Computed values

| compound | space group | case | method | interstitial hydrogen binding energy [eV] | relaxation volume of one H interstitial [Å³] | H-induced change in net cell magnetic moment (one atom added) [μB] |
|---|---|---|---|---|---|---|
| MgIn3Te4 | Pm-3m | interstitial H | DFT-r2SCAN | -1.17 | 11.4 | 0.00 |